{"compound": "WMoCuAl5", "space_group": "P4/mmm", "system": "neutral Cu vacancy, 32-atom cell, from the pure elements", "method": "r²SCAN", "remark": "doubtful: it includes the strain energy of another functional's geometry", "formation energy E_f [eV]": 1.5}
{"compound": "orthorhombic Hg2GeO4", "space_group": "Fddd", "system": "neutral O self-interstitial, 28-atom cell, chemical potentials of the pure elements", "method": "PBE+D3(BJ)", "formation energy E_f [eV]": 1.7}